Computed values

Task: estimate the RPBE//rev-vdW-DF2 result for Si2H6* → SiH3SiH2* + H* on Mo(321) already carrying 10.8 × 10¹⁴ F adatoms/cm² (1.11 nm² cell) (remark: an adsorbed state may be short-lived; the saddle is mainly another motion than the bond's breaking).
Answer: reverse activation barrier from the separately adsorbed products 0.51 eV